Relaxed structures from a DFT study of these cases:
- bis(cyclopentadienyl)dimethylhafnium adsorbed on a full inhibitor layer of (dimethylamino)trimethylsilane (bound by SiMe3(NMe2) → SiC5H14N* + ½ H2; 1.9 per nm²) on bare Ru(0001)
- the reaction HfCp2Me2 → C12H15Hf* + H* (by C-H scission; HfCp2Me2 = bis(cyclopentadienyl)dimethylhafnium) at a full inhibitor layer of (dimethylamino)trimethylsilane (bound by SiMe3(NMe2) → SiC5H14N* + ½ H2; 1.9 per nm²) on bare Ru(0001)
- the reaction [C5H14NSi]* + HfCp2Me2 → Me* + [C5H14NSi]Hf(C5H5)2Me* (HfCp2Me2 = bis(cyclopentadienyl)dimethylhafnium) at a full inhibitor layer of (dimethylamino)trimethylsilane (bound by SiMe3(NMe2) → SiC5H14N* + ½ H2; 1.9 per nm²) on bare Ru(0001)
- bis(cyclopentadienyl)dimethylhafnium adsorbed on a full inhibitor layer of (dimethylamino)trimethylsilane (bound by SiMe3(NMe2) → SiC5H14N* + ½ H2; 1.9 per nm²), less one molecule per cell, on bare Ru(0001)
- the reaction HfCp2Me2 → C12H15Hf* + H* (by C-H scission; HfCp2Me2 = bis(cyclopentadienyl)dimethylhafnium) at a full inhibitor layer of (dimethylamino)trimethylsilane (bound by SiMe3(NMe2) → SiC5H14N* + ½ H2; 1.9 per nm²), less one molecule per cell, on bare Ru(0001)
- the reaction [C5H14NSi]* + HfCp2Me2 → Me* + [C5H14NSi]Hf(C5H5)2Me* (HfCp2Me2 = bis(cyclopentadienyl)dimethylhafnium) at a full inhibitor layer of (dimethylamino)trimethylsilane (bound by SiMe3(NMe2) → SiC5H14N* + ½ H2; 1.9 per nm²), less one molecule per cell, on bare Ru(0001)

They can include metastable forms and reference structures, such as a clean host or a free molecule. Learned potentials proposed many of the starting structures, and made any amorphous part.

A slab (C10H28N2Ru100Si2), relaxed in r2SCAN+rVV10 with the first 50 atoms held:
142
Lattice="13.485 0 0 -6.7425 11.6784 0 0 0 25" pbc="T T F"
Ru 0 1.557 6
Ru 2.697 1.557 6
Ru 5.394 1.557 6
Ru 8.091 1.557 6
Ru 10.788 1.557 6
Ru -1.349 3.893 6
Ru 1.348 3.893 6
Ru 4.045 3.893 6
Ru 6.742 3.893 6
Ru 9.439 3.893 6
Ru -2.697 6.229 6
Ru 0 6.229 6
Ru 2.697 6.229 6
Ru 5.394 6.229 6
Ru 8.091 6.229 6
Ru -4.046 8.564 6
Ru -1.349 8.564 6
Ru 1.348 8.564 6
Ru 4.045 8.564 6
Ru 6.742 8.564 6
Ru -5.394 10.9 6
Ru -2.697 10.9 6
Ru 0 10.9 6
Ru 2.697 10.9 6
Ru 5.394 10.9 6
Ru 1.348 0.779 8.126
Ru 4.045 0.779 8.126
Ru 6.742 0.779 8.126
Ru 9.439 0.779 8.126
Ru 12.136 0.779 8.126
Ru 0 3.114 8.126
Ru 2.697 3.114 8.126
Ru 5.394 3.114 8.126
Ru 8.091 3.114 8.126
Ru 10.788 3.114 8.126
Ru -1.349 5.45 8.126
Ru 1.348 5.45 8.126
Ru 4.045 5.45 8.126
Ru 6.742 5.45 8.126
Ru 9.439 5.45 8.126
Ru -2.697 7.786 8.126
Ru 0 7.786 8.126
Ru 2.697 7.786 8.126
Ru 5.394 7.786 8.126
Ru 8.091 7.786 8.126
Ru -4.046 10.121 8.126
Ru -1.349 10.121 8.126
Ru 1.348 10.121 8.126
Ru 4.045 10.121 8.126
Ru 6.742 10.121 8.126
Ru 2.703 1.56 10.237
Ru -2.7 6.225 10.247
Ru -0.001 6.228 10.246
Ru -1.344 8.569 10.238
Ru -2.684 10.89 10.223
Ru 2.699 10.901 10.249
Ru 0.007 1.571 10.253
Ru 5.397 1.559 10.265
Ru 8.091 1.557 10.253
Ru 10.776 1.558 10.256
Ru -1.343 3.89 10.253
Ru 1.346 3.885 10.265
Ru 4.045 3.895 10.255
Ru 6.738 3.893 10.252
Ru 9.434 3.893 10.257
Ru 2.696 6.23 10.258
Ru 5.39 6.231 10.254
Ru 8.089 6.23 10.255
Ru -4.054 8.562 10.254
Ru 1.348 8.561 10.25
Ru 4.043 8.564 10.251
Ru 6.739 8.558 10.26
Ru -5.388 10.908 10.258
Ru -0.002 10.896 10.252
Ru 5.387 10.891 10.251
Ru 12.135 0.747 12.305
Ru 1.281 0.781 12.326
Ru 4.05 0.761 12.317
Ru 6.763 0.814 12.311
Ru 9.439 0.785 12.297
Ru 2.722 3.117 12.299
Ru 5.384 3.129 12.302
Ru 8.086 3.119 12.306
Ru 10.748 3.122 12.293
Ru 4.045 5.449 12.307
Ru 6.745 5.444 12.304
Ru -1.361 5.487 12.279
Ru 1.359 5.469 12.295
Ru 9.431 5.458 12.302
Ru -2.704 7.742 12.291
Ru -0.005 7.779 12.292
Ru 2.703 7.776 12.304
Ru 5.383 7.778 12.311
Ru 8.085 7.769 12.305
Ru -4.029 10.106 12.325
Ru 1.359 10.107 12.32
Ru 4.028 10.102 12.297
Ru 6.751 10.097 12.305
Ru -0.017 3.16 12.404
Ru -1.365 10.112 12.355
C -2.581 10.762 14.01
C 0.113 0.344 14.093
H 4.075 0.2 14.24
H 12.456 0.489 14.198
H -3.645 10.35 14.216
H 1.337 10.354 14.342
H 6.862 0.834 14.542
H 6.99 11.018 14.542
N -0.178 3.208 14.697
H -2.075 4.147 14.699
H 11.345 2.374 14.787
H 2.951 2.572 14.786
H 1.51 4.485 14.922
H -0.061 5.304 14.918
H -0.925 7.825 14.945
C -1.595 3.259 15.129
Si 0.627 1.692 15.287
C 0.475 4.413 15.261
H -2.619 7.823 15.4
C 1.047 10.127 15.419
H 0.964 9.047 15.514
C 6.705 0.554 15.62
C 2.425 2.055 15.597
Si -1.734 10.105 15.587
C -1.642 8.248 15.654
H 2.943 1.11 15.762
N -0.151 10.807 15.787
H 5.807 1.078 15.953
H 1.908 10.486 15.994
H 7.572 0.953 16.157
H -1.672 3.323 16.221
H 0.451 4.395 16.36
H 2.526 2.65 16.51
H -1.384 7.917 16.665
H 12.364 0.943 16.93
H -3.818 10.429 16.913
C -0.078 1.262 16.974
C -2.759 10.661 17.058
H 4.068 0.051 17.262
H 0.502 0.432 17.388
H -0.002 2.091 17.684
H -2.421 10.132 17.953

A slab (C22H44HfN2Ru100Si2), relaxed in r2SCAN+rVV10 with the first 50 atoms held:
171
Lattice="13.485 0 0 -6.7425 11.6784 0 0 0 27.5" pbc="T T F"
Ru 0 1.557 6
Ru 2.697 1.557 6
Ru 5.394 1.557 6
Ru 8.091 1.557 6
Ru 10.788 1.557 6
Ru -1.349 3.893 6
Ru 1.348 3.893 6
Ru 4.045 3.893 6
Ru 6.742 3.893 6
Ru 9.439 3.893 6
Ru -2.697 6.229 6
Ru 0 6.229 6
Ru 2.697 6.229 6
Ru 5.394 6.229 6
Ru 8.091 6.229 6
Ru -4.046 8.564 6
Ru -1.349 8.564 6
Ru 1.348 8.564 6
Ru 4.045 8.564 6
Ru 6.742 8.564 6
Ru -5.394 10.9 6
Ru -2.697 10.9 6
Ru 0 10.9 6
Ru 2.697 10.9 6
Ru 5.394 10.9 6
Ru 1.348 0.779 8.126
Ru 4.045 0.779 8.126
Ru 6.742 0.779 8.126
Ru 9.439 0.779 8.126
Ru 12.136 0.779 8.126
Ru 0 3.114 8.126
Ru 2.697 3.114 8.126
Ru 5.394 3.114 8.126
Ru 8.091 3.114 8.126
Ru 10.788 3.114 8.126
Ru -1.349 5.45 8.126
Ru 1.348 5.45 8.126
Ru 4.045 5.45 8.126
Ru 6.742 5.45 8.126
Ru 9.439 5.45 8.126
Ru -2.697 7.786 8.126
Ru 0 7.786 8.126
Ru 2.697 7.786 8.126
Ru 5.394 7.786 8.126
Ru 8.091 7.786 8.126
Ru -4.046 10.121 8.126
Ru -1.349 10.121 8.126
Ru 1.348 10.121 8.126
Ru 4.045 10.121 8.126
Ru 6.742 10.121 8.126
Ru 8.089 1.544 10.247
Ru -0.005 1.561 10.235
Ru 2.688 1.559 10.242
Ru 1.341 3.889 10.239
Ru 4.046 3.897 10.222
Ru 9.453 3.898 10.214
Ru -0.004 6.226 10.247
Ru 2.675 6.226 10.227
Ru 5.395 6.227 10.246
Ru -4.038 8.543 10.25
Ru 1.344 8.579 10.246
Ru 4.044 8.566 10.245
Ru -5.408 10.908 10.248
Ru 5.402 1.55 10.252
Ru 10.789 1.558 10.254
Ru -1.341 3.891 10.253
Ru 6.752 3.905 10.255
Ru -2.715 6.226 10.272
Ru 8.101 6.22 10.27
Ru 6.747 8.55 10.257
Ru -1.346 8.574 10.256
Ru -2.684 10.902 10.254
Ru 0.008 10.899 10.261
Ru 2.697 10.894 10.254
Ru 5.391 10.905 10.251
Ru -4.025 10.116 12.249
Ru 1.398 0.788 12.313
Ru 4.008 0.823 12.316
Ru 6.746 0.804 12.295
Ru 9.465 0.768 12.275
Ru 12.128 0.764 12.278
Ru 5.395 3.095 12.26
Ru 8.128 3.101 12.293
Ru 10.81 3.097 12.271
Ru 2.723 3.159 12.261
Ru -1.32 5.459 12.288
Ru 1.316 5.456 12.305
Ru -2.675 7.728 12.312
Ru -0.02 7.757 12.279
Ru 2.678 7.8 12.288
Ru 5.383 7.793 12.321
Ru -1.343 10.126 12.333
Ru 4.057 10.126 12.28
Ru 6.713 10.101 12.318
Ru 0.026 3.086 12.399
Ru 4.044 5.433 12.376
Ru 6.707 5.435 12.39
Ru 8.135 7.868 12.442
Ru 1.383 10.124 12.402
Ru 9.442 5.421 12.471
H 2.667 6.185 13.345
C 5.193 5.804 14.004
H 8.445 3.191 14.123
C 2.449 0.814 14.193
C 9.128 4.134 14.177
C 7.789 9.106 14.17
H 6.884 9.844 14.17
H 3.555 1.083 14.266
H 6.979 1.429 14.503
H 10.083 3.718 14.535
H 6.006 3.758 14.497
H -4.843 9.72 14.491
C -1.459 10.016 14.455
H 4.767 7.935 14.648
H 12.667 0.857 14.726
H 11.526 2.21 14.709
N 0.079 2.784 14.733
C 6.024 4.833 14.67
H 2.527 8.244 14.708
H -1.519 8.96 14.735
N 1.489 10.089 14.733
H -4.375 11.522 14.697
H 3.019 4.189 14.841
Hf 8.376 6.507 14.761
C 5.307 7.002 14.813
H 3.575 10.415 14.848
H -2.377 10.504 14.806
H 9.344 0.212 14.867
H 0.782 8.095 14.948
H -1.165 4.455 15.008
C -1.009 1.865 15.125
H 8.647 4.457 15.147
H 0.558 4.819 15.076
H -1.958 6.709 15.057
H 7.451 8.612 15.109
C 1.658 8.698 15.202
C 2.645 10.858 15.229
Si 1.676 2.099 15.305
C -0.198 4.089 15.367
Si -0.07 10.74 15.397
C 6.735 0.926 15.453
H -3.315 8.957 15.599
C 2.83 3.514 15.681
C -2.789 6.805 15.744
H 5.749 1.291 15.758
C 6.536 5.385 15.887
H 3.797 3.094 15.976
C 6.086 6.735 15.951
C -3.514 7.989 16.016
H 7.467 1.269 16.192
H 12.382 1.797 16.218
H 1.822 8.665 16.287
H 2.68 10.855 16.33
H -0.233 4.004 16.465
H 2.456 4.11 16.518
C 10.147 5.779 16.546
H 10.479 4.752 16.578
H 6.881 4.792 16.722
H 0.768 0.306 16.814
H 6.209 7.396 16.797
C 1.342 1.228 16.94
C 8.977 7.692 16.973
C -0.177 10.211 17.204
C 9.085 6.325 17.299
H -0.366 9.141 17.313
H 2.31 0.953 17.37
H 8.285 8.401 17.401
H 0.825 1.855 17.672
H -1.025 10.734 17.657
H 0.709 10.466 17.792
H 8.473 5.79 18.009

A slab (C22H44HfN2Ru100Si2), relaxed in r2SCAN+rVV10 with the first 50 atoms held:
171
Lattice="13.485 0 0 -6.7425 11.6784 0 0 0 27.5" pbc="T T F"
Ru 0 1.557 6
Ru 2.697 1.557 6
Ru 5.394 1.557 6
Ru 8.091 1.557 6
Ru 10.788 1.557 6
Ru -1.349 3.893 6
Ru 1.348 3.893 6
Ru 4.045 3.893 6
Ru 6.742 3.893 6
Ru 9.439 3.893 6
Ru -2.697 6.229 6
Ru 0 6.229 6
Ru 2.697 6.229 6
Ru 5.394 6.229 6
Ru 8.091 6.229 6
Ru -4.046 8.564 6
Ru -1.349 8.564 6
Ru 1.348 8.564 6
Ru 4.045 8.564 6
Ru 6.742 8.564 6
Ru -5.394 10.9 6
Ru -2.697 10.9 6
Ru 0 10.9 6
Ru 2.697 10.9 6
Ru 5.394 10.9 6
Ru 1.348 0.779 8.126
Ru 4.045 0.779 8.126
Ru 6.742 0.779 8.126
Ru 9.439 0.779 8.126
Ru 12.136 0.779 8.126
Ru 0 3.114 8.126
Ru 2.697 3.114 8.126
Ru 5.394 3.114 8.126
Ru 8.091 3.114 8.126
Ru 10.788 3.114 8.126
Ru -1.349 5.45 8.126
Ru 1.348 5.45 8.126
Ru 4.045 5.45 8.126
Ru 6.742 5.45 8.126
Ru 9.439 5.45 8.126
Ru -2.697 7.786 8.126
Ru 0 7.786 8.126
Ru 2.697 7.786 8.126
Ru 5.394 7.786 8.126
Ru 8.091 7.786 8.126
Ru -4.046 10.121 8.126
Ru -1.349 10.121 8.126
Ru 1.348 10.121 8.126
Ru 4.045 10.121 8.126
Ru 6.742 10.121 8.126
Ru 8.095 1.548 10.232
Ru -1.34 3.889 10.249
Ru 4.042 3.895 10.237
Ru 9.452 3.898 10.214
Ru -0.001 6.226 10.248
Ru 2.678 6.222 10.226
Ru -4.031 8.546 10.245
Ru 4.04 8.564 10.238
Ru 6.738 8.551 10.24
Ru -5.403 10.915 10.243
Ru -2.702 10.899 10.247
Ru 5.384 10.909 10.247
Ru 0.005 1.558 10.251
Ru 2.686 1.56 10.268
Ru 5.413 1.555 10.262
Ru 10.789 1.555 10.252
Ru 1.344 3.885 10.252
Ru 6.749 3.902 10.255
Ru -2.712 6.23 10.262
Ru 5.394 6.224 10.25
Ru 8.1 6.219 10.257
Ru -1.349 8.558 10.252
Ru 1.345 8.579 10.251
Ru 0.015 10.901 10.255
Ru 2.688 10.898 10.263
Ru 6.714 0.749 12.343
Ru 4.076 0.81 12.289
Ru 9.458 0.77 12.285
Ru 12.108 0.756 12.283
Ru 2.724 3.132 12.296
Ru 5.402 3.107 12.267
Ru 8.128 3.102 12.285
Ru 10.797 3.09 12.26
Ru -1.326 5.46 12.28
Ru 1.323 5.461 12.303
Ru -2.673 7.742 12.32
Ru -0.018 7.763 12.286
Ru 2.681 7.794 12.286
Ru 5.382 7.793 12.32
Ru -4.041 10.11 12.268
Ru -1.365 10.126 12.295
Ru 4.042 10.132 12.284
Ru 6.706 10.101 12.29
Ru 1.383 0.776 12.359
Ru 0.004 3.097 12.401
Ru 4.059 5.445 12.382
Ru 6.716 5.443 12.383
Ru 9.449 5.425 12.446
Ru 8.14 7.869 12.391
Ru 1.384 10.098 12.414
H 2.667 6.213 13.357
C 5.202 5.854 14.016
H 8.424 3.35 14.149
C 7.85 9.14 14.078
H 6.893 9.809 14.123
C -1.087 11.636 14.059
C 9.159 4.232 14.201
H -1.495 10.553 14.16
H 3.256 3.781 14.389
H -4.801 9.813 14.364
H 4.828 0.561 14.493
C 1.703 0.653 14.488
H 10.093 3.781 14.562
H 6.115 3.869 14.562
H 4.678 7.973 14.607
H 11.372 2.375 14.687
N -0.072 2.955 14.734
C 6.109 4.951 14.681
Hf 8.526 6.639 14.702
H 2.694 0.255 14.751
H 12.505 1.035 14.808
C 5.3 7.095 14.763
H 1.318 7.943 14.82
H -0.306 8.649 14.841
N 1.289 10.053 14.775
H -1.28 4.659 14.864
H -5.766 11.611 14.878
H 8.857 1.418 14.992
H 0.449 4.983 15.019
H -1.774 6.621 14.977
H 7.579 8.656 15.046
H 3.217 9.269 15.028
H 3.159 11.032 15.007
C -1.173 2.06 15.147
H -2.894 9.015 15.113
H 8.713 4.603 15.173
C 0.714 8.764 15.221
C -0.345 4.286 15.294
Si 0.267 11.444 15.327
Si 1.457 2.228 15.383
C 2.874 3.431 15.363
C 2.644 10.138 15.358
C -2.595 6.877 15.628
C -3.192 8.158 15.7
C 8.096 1.22 15.751
H 7.471 2.115 15.835
C 6.654 5.588 15.849
H 3.72 2.941 15.86
H 2.64 4.339 15.926
C 6.15 6.916 15.872
H 12.186 2.059 16.239
H 0.698 8.691 16.316
H -0.449 4.252 16.389
H 2.605 10.132 16.458
C -3.256 6.036 16.551
H 8.583 1.056 16.717
H 10.449 4.995 16.734
H 7.046 5.056 16.706
H 6.282 7.62 16.683
C -4.215 8.107 16.676
H -1.276 10.163 16.856
H -4.842 8.932 16.982
C -0.552 10.974 16.956
C 1.179 1.9 17.223
C 9.225 6.797 17.195
H 5.654 0.173 17.331
H 0.455 1.105 17.414
H 2.133 1.574 17.649
H 0.173 10.689 17.724
H 0.869 2.787 17.783
H 8.547 6.441 17.957

A slab (C10H28N2Ru100Si2), relaxed in r2SCAN+rVV10 with the first 50 atoms held:
142
Lattice="13.485 0 0 -6.7425 11.6784 0 0 0 25" pbc="T T F"
Ru 0 1.557 6
Ru 2.697 1.557 6
Ru 5.394 1.557 6
Ru 8.091 1.557 6
Ru 10.788 1.557 6
Ru -1.349 3.893 6
Ru 1.348 3.893 6
Ru 4.045 3.893 6
Ru 6.742 3.893 6
Ru 9.439 3.893 6
Ru -2.697 6.229 6
Ru 0 6.229 6
Ru 2.697 6.229 6
Ru 5.394 6.229 6
Ru 8.091 6.229 6
Ru -4.046 8.564 6
Ru -1.349 8.564 6
Ru 1.348 8.564 6
Ru 4.045 8.564 6
Ru 6.742 8.564 6
Ru -5.394 10.9 6
Ru -2.697 10.9 6
Ru 0 10.9 6
Ru 2.697 10.9 6
Ru 5.394 10.9 6
Ru 1.348 0.779 8.126
Ru 4.045 0.779 8.126
Ru 6.742 0.779 8.126
Ru 9.439 0.779 8.126
Ru 12.136 0.779 8.126
Ru 0 3.114 8.126
Ru 2.697 3.114 8.126
Ru 5.394 3.114 8.126
Ru 8.091 3.114 8.126
Ru 10.788 3.114 8.126
Ru -1.349 5.45 8.126
Ru 1.348 5.45 8.126
Ru 4.045 5.45 8.126
Ru 6.742 5.45 8.126
Ru 9.439 5.45 8.126
Ru -2.697 7.786 8.126
Ru 0 7.786 8.126
Ru 2.697 7.786 8.126
Ru 5.394 7.786 8.126
Ru 8.091 7.786 8.126
Ru -4.046 10.121 8.126
Ru -1.349 10.121 8.126
Ru 1.348 10.121 8.126
Ru 4.045 10.121 8.126
Ru 6.742 10.121 8.126
Ru 8.093 1.558 10.222
Ru 8.09 6.229 10.247
Ru -1.35 8.556 10.242
Ru 4.041 8.563 10.244
Ru -2.708 10.896 10.24
Ru -0.001 1.565 10.25
Ru 2.688 1.563 10.257
Ru 5.407 1.563 10.25
Ru 10.784 1.555 10.25
Ru -1.342 3.892 10.257
Ru 1.343 3.892 10.266
Ru 4.047 3.895 10.258
Ru 6.741 3.891 10.252
Ru 9.438 3.895 10.26
Ru -2.701 6.228 10.261
Ru 0 6.227 10.255
Ru 2.694 6.227 10.253
Ru 5.393 6.229 10.25
Ru -4.047 8.563 10.256
Ru 1.348 8.576 10.26
Ru 6.739 8.561 10.258
Ru -5.396 10.912 10.255
Ru 0.014 10.896 10.251
Ru 2.685 10.897 10.26
Ru 5.389 10.898 10.254
Ru 1.337 0.747 12.333
Ru 4.075 0.792 12.29
Ru 6.702 0.76 12.334
Ru 9.445 0.797 12.286
Ru 12.095 0.753 12.279
Ru 2.717 3.131 12.319
Ru 8.086 3.114 12.298
Ru 10.75 3.121 12.29
Ru 5.415 3.155 12.296
Ru 6.742 5.444 12.304
Ru 9.43 5.449 12.307
Ru -1.371 5.475 12.298
Ru 1.361 5.483 12.291
Ru 4.055 5.464 12.302
Ru -2.699 7.768 12.308
Ru -0.01 7.755 12.294
Ru 2.713 7.757 12.293
Ru 5.386 7.783 12.307
Ru 8.094 7.781 12.303
Ru -4.08 10.079 12.295
Ru -1.381 10.123 12.296
Ru 4.062 10.118 12.297
Ru 6.739 10.089 12.297
Ru -0.018 3.111 12.391
Ru 1.378 10.112 12.412
C -1.131 11.625 14.022
H -1.488 10.53 14.169
C 1.309 0.399 14.439
H 3.13 3.553 14.356
H 4.764 0.525 14.461
N -0.111 3.061 14.67
H 11.252 3.066 14.672
N 1.312 10.127 14.727
H -6.276 11.444 14.75
H 11.99 1.45 14.804
H 8.833 1.567 14.812
H 1.372 8.02 14.836
H -4.52 11.559 14.774
H 0.884 4.926 14.866
H -0.887 5.018 14.855
H -0.265 8.697 14.853
H 3.163 11.147 14.944
H 3.273 9.382 14.971
C -1.401 2.497 15.116
C -0.029 4.434 15.212
C 0.757 8.842 15.216
Si 1.244 2.02 15.309
C 2.822 3.017 15.28
C 2.675 10.24 15.298
Si 0.285 11.54 15.252
H 3.662 2.365 15.537
C 8.07 1.373 15.572
H 7.418 2.252 15.579
H 2.776 3.809 16.034
H 11.984 2.557 16.208
H -0.049 4.428 16.311
H 0.757 8.805 16.313
H 2.641 10.243 16.397
H 8.551 1.297 16.553
H -1.2 10.3 16.86
C -0.476 11.115 16.918
C 0.9 1.742 17.141
H 5.738 0.322 17.284
H 0.07 1.053 17.31
H 1.79 1.282 17.58
H 0.704 2.66 17.7
H 0.274 10.857 17.67

A slab (C27H58HfN3Ru100Si3), relaxed in r2SCAN+rVV10 with the first 50 atoms held:
192
Lattice="13.485 0 0 -6.7425 11.6784 0 0 0 30" pbc="T T F"
Ru 0 1.557 6
Ru 2.697 1.557 6
Ru 5.394 1.557 6
Ru 8.091 1.557 6
Ru 10.788 1.557 6
Ru -1.349 3.893 6
Ru 1.348 3.893 6
Ru 4.045 3.893 6
Ru 6.742 3.893 6
Ru 9.439 3.893 6
Ru -2.697 6.229 6
Ru 0 6.229 6
Ru 2.697 6.229 6
Ru 5.394 6.229 6
Ru 8.091 6.229 6
Ru -4.046 8.564 6
Ru -1.349 8.564 6
Ru 1.348 8.564 6
Ru 4.045 8.564 6
Ru 6.742 8.564 6
Ru -5.394 10.9 6
Ru -2.697 10.9 6
Ru 0 10.9 6
Ru 2.697 10.9 6
Ru 5.394 10.9 6
Ru 1.348 0.779 8.126
Ru 4.045 0.779 8.126
Ru 6.742 0.779 8.126
Ru 9.439 0.779 8.126
Ru 12.136 0.779 8.126
Ru 0 3.114 8.126
Ru 2.697 3.114 8.126
Ru 5.394 3.114 8.126
Ru 8.091 3.114 8.126
Ru 10.788 3.114 8.126
Ru -1.349 5.45 8.126
Ru 1.348 5.45 8.126
Ru 4.045 5.45 8.126
Ru 6.742 5.45 8.126
Ru 9.439 5.45 8.126
Ru -2.697 7.786 8.126
Ru 0 7.786 8.126
Ru 2.697 7.786 8.126
Ru 5.394 7.786 8.126
Ru 8.091 7.786 8.126
Ru -4.046 10.121 8.126
Ru -1.349 10.121 8.126
Ru 1.348 10.121 8.126
Ru 4.045 10.121 8.126
Ru 6.742 10.121 8.126
Ru 2.695 1.565 10.239
Ru 5.397 1.569 10.245
Ru 8.096 1.558 10.249
Ru -1.34 3.89 10.248
Ru 9.438 3.887 10.248
Ru -2.686 6.222 10.243
Ru 0 6.229 10.248
Ru 8.078 6.23 10.249
Ru -1.338 8.561 10.238
Ru 6.733 8.559 10.241
Ru 5.384 10.895 10.248
Ru 0.009 1.567 10.253
Ru 10.784 1.556 10.255
Ru 1.347 3.884 10.263
Ru 4.044 3.891 10.251
Ru 6.74 3.903 10.257
Ru 2.698 6.227 10.259
Ru 5.403 6.231 10.261
Ru -4.057 8.571 10.252
Ru 1.343 8.569 10.261
Ru 4.044 8.566 10.251
Ru -5.383 10.91 10.253
Ru -2.695 10.884 10.253
Ru 0.007 10.887 10.252
Ru 2.688 10.894 10.256
Ru 12.135 0.744 12.298
Ru 1.307 0.758 12.341
Ru 4.04 0.768 12.3
Ru 6.723 0.8 12.299
Ru 9.446 0.802 12.294
Ru 2.718 3.122 12.299
Ru 5.36 3.134 12.288
Ru 8.108 3.091 12.293
Ru 10.757 3.108 12.289
Ru 4.028 5.442 12.298
Ru -1.315 5.474 12.281
Ru 1.362 5.47 12.294
Ru 9.472 5.456 12.289
Ru -2.698 7.797 12.301
Ru -0.006 7.761 12.293
Ru 2.714 7.766 12.295
Ru 5.373 7.804 12.296
Ru 8.137 7.761 12.336
Ru -4.048 10.123 12.299
Ru 4.051 10.088 12.289
Ru 6.76 10.103 12.298
Ru -1.345 10.169 12.34
Ru -0.016 3.15 12.403
Ru 6.715 5.443 12.41
Ru 1.38 10.094 12.415
C 9.253 6.935 14.012
C -1.164 11.526 14.033
C 0.08 0.279 14.069
H 9.621 5.831 14.133
H 12.424 0.467 14.174
H 6.344 0.721 14.153
H -3.372 7.5 14.441
H 4.655 0.302 14.461
H 6.92 10.948 14.517
N -0.143 3.136 14.717
H -2.001 4.134 14.741
N 6.795 5.467 14.75
H 3.003 2.314 14.844
H 11.355 2.368 14.816
H 6.575 3.371 14.835
H 8.258 3.921 14.83
N 1.338 10.102 14.751
H 3.27 10.94 14.847
H 8.705 0.456 14.88
H 1.588 4.341 14.941
H 0.058 5.225 14.927
H 4.792 4.86 14.983
H 5.02 6.611 14.989
H 1.207 7.987 14.961
H -1.159 8.053 14.973
H 2.849 8.643 14.959
H 6.235 8.644 15.003
C -1.55 3.229 15.166
C 7.257 4.14 15.217
C 2.268 11.146 15.239
Si 0.62 1.589 15.28
C 0.551 4.312 15.282
C 5.45 5.668 15.328
Si 7.913 6.798 15.296
C 1.823 8.818 15.308
Si -0.37 10.414 15.305
C 2.427 1.862 15.658
C -1.243 8.825 15.742
C 6.968 8.339 15.754
H 7.699 9.151 15.844
H 2.883 0.892 15.882
H -2.307 9.059 15.856
H -1.613 3.287 16.261
H 7.273 4.087 16.313
H 2.311 11.156 16.337
H 0.515 4.302 16.379
H 5.491 5.649 16.428
H 1.826 8.839 16.408
H 2.518 2.488 16.553
H 3.016 5.092 16.674
H 9.42 5.382 16.721
H 6.477 8.222 16.725
H -0.878 8.431 16.696
H 6.877 0.708 16.788
H 12.306 0.877 16.894
C 8.76 6.238 16.881
C -0.289 11.387 16.914
C -0.125 1.153 16.957
H 4.786 3.284 17.16
H 9.382 7.065 17.239
H -1.308 11.515 17.292
H 0.415 0.29 17.36
H 3.995 7.468 17.437
C 2.765 5.619 17.581
H -0.03 1.963 17.687
H 8.063 5.994 17.686
H 0.28 10.872 17.693
C 3.267 6.879 17.975
C 4.886 3.231 18.234
H 6.912 4.082 18.601
H 1.296 4.26 18.576
C 1.855 5.184 18.581
H 6.236 6.794 18.608
H 2.959 2.302 18.873
C 6.012 3.63 18.988
C 3.924 2.709 19.138
C 2.674 7.221 19.211
Hf 4.106 5.158 19.629
C 1.794 6.181 19.581
C 5.821 6.602 19.603
H 2.885 8.107 19.79
H 5.49 7.573 19.99
H 6.649 6.256 20.23
C 5.744 3.368 20.349
C 4.459 2.793 20.442
H 1.207 6.14 20.484
H 6.394 3.602 21.178
H 3.962 2.496 21.353
C 3.631 5.372 21.808
H 3.402 6.416 22.046
H 2.778 4.776 22.151
H 4.49 5.071 22.417
